Simulation summary

crystal & space group & theory & atomic volume [A^3/atom] \\
\hline
La$_6$MoO$_{12}$ & No. 148 & r²SCAN & 16.0 \\
Nb3SeS3 & Cm & r2SCAN+rVV10 & 18.3 \\